First-principles data

r2SCAN+U run on Sr6InCr(BO3)6 in R-3, No. 148, for T = 600 K finished: frequency ω at which the normalized cumulative κL of 100 nm grains reaches 50% = 58 1/cm, frequency ω at which the normalized cumulative κL of 100 nm grains reaches 90% = 165 1/cm
r2SCAN+rVV10 run on SrCa2P2 in P-3m1, at 600 K finished: frequency ω at which the normalized cumulative κL of 100 nm grains reaches 50% = 69 1/cm, frequency ω at which the normalized cumulative κL of 100 nm grains reaches 90% = 235 1/cm
r2SCAN run on K3Y(BO3)2 in Pnnm, at 300 K finished: frequency ω at which the normalized cumulative κL of 100 nm grains reaches 50% = 90 1/cm, frequency ω at which the normalized cumulative κL of 100 nm grains reaches 90% = 262 1/cm
r2SCAN run on NaNbS2 in P63/mmc, at 600 K finished: frequency ω at which the normalized cumulative κL of 100 nm grains reaches 50% = 111 1/cm, frequency ω at which the normalized cumulative κL of 100 nm grains reaches 90% = 182 1/cm
r2SCAN+U run on FeCrV4O12 in C2, No. 5, for T = 600 K finished: frequency ω at which the normalized cumulative κL of 100 nm grains reaches 50% = 62 1/cm, frequency ω at which the normalized cumulative κL of 100 nm grains reaches 90% = 196 1/cm
r2SCAN+rVV10 run on rocksalt PbPo, for T = 300 K finished: frequency ω at which the normalized cumulative κL of 100 nm grains reaches 50% = 35 1/cm, frequency ω at which the normalized cumulative κL of 100 nm grains reaches 90% = 69 1/cm
r2SCAN run on EuIr2P2 in P3221, at 600 K finished: frequency ω at which the normalized cumulative κL of 100 nm grains reaches 50% = 55 1/cm, frequency ω at which the normalized cumulative κL of 100 nm grains reaches 90% = 112 1/cm
r2SCAN+rVV10 run on Al2TeSe2 in I4_1md, No. 109, for T = 300 K finished: frequency ω at which the normalized cumulative κL of 100 nm grains reaches 50% = 44 1/cm, frequency ω at which the normalized cumulative κL of 100 nm grains reaches 90% = 142 1/cm